DFT results

| Formula | Space group | System | Theory | Result |
|---|---|---|---|---|
| Na6OTe2 | P-3m1 | neutral Na vacancy, 27-atom cell | r²SCAN | avg. 1NN radial relaxation around the defect (+ outward, − inward) 0.198 angstrom; largest host-atom relaxation distance 0.428 angstrom |
| AuPd2La | Pmma, no. 51 | (001) face, slab thickness = 13.7 Å | SOGGA | electron work function 3.8 eV |
| Cd6HgTe7 | P1 | neutral H interstitial, 28-atom cell | r²SCAN | largest host-atom relaxation distance 0.570 angstrom |
| PtCoNb2Ge2 | Pmc2_1, no. 26 | - | r²SCAN | avg. distance from Pt to its 12 NNs 2.772 angstrom |